Computed values

Within r2SCAN, Th6CoTl2 [P-62m] is found to have an average atomic basin volume of thorium from Bader analysis of 29.2 Å3, an average atomic basin volume of cobalt from Bader analysis of 20.0 Å3 and an average atomic basin volume of thallium from Bader analysis of 31.3 Å3.

CaLaAl2 [Amm2] was studied in r2SCAN, where its wavelength of the reflectance dip equals 610 nm and its reflectivity at the bottom of the spectral dip equals 49 %.